According to transition-state theory on HSE06-D3(BJ)//r2SCAN+rVV10, methoxo(methyl)bis(methylcyclopentadienyl)hafnium adsorbed on methyl-functionalized amorphous SiO2 (model of SiOCH) with 2.8 Si-CH3/nm² and 1.4 OH/nm² (1.45 nm² cell) (remark: not checked against measurements; one patch of a glass that a learned potential made; the slab may have a lower form) has a k_B T² d ln k_des/dT for molecular desorption at 250 °C of 1.10 eV, a log10 of the rate coefficient for molecular desorption in s⁻¹ at 150 °C of 7.2, a log10 of the rate coefficient for molecular desorption in s⁻¹ at 250 °C of 9.8, a log10 of the rate coefficient for molecular desorption in s⁻¹ at 350 °C of 11.5 and a log10 of the rate coefficient for molecular desorption in s⁻¹ at 450 °C of 12.7.

According to transition-state theory on optB88-vdW//r2SCAN+rVV10, Mo(CO)6 adsorbed on a full inhibitor layer of methanesulfonic acid (bound by MeSO3H + NH2* → CH3SO3* + NH3; 3.4 per nm²), less one molecule per cell, on non-crystalline Si3N4 with 4.3 surface NH2 and 4.3 surface NH per square nanometer (1.16 nm² cell) (remark: not checked against measurements; one patch of a glass that a learned potential made; the slab has a lower form; with estimated vibrations) has a k_B T² d ln k_des/dT for molecular desorption at 250 °C of 0.75 eV, a log10 of the rate coefficient for molecular desorption in s⁻¹ at 150 °C of 7.5, a log10 of the rate coefficient for molecular desorption in s⁻¹ at 250 °C of 9.2 and a log10 of the rate coefficient for molecular desorption in s⁻¹ at 350 °C of 10.3.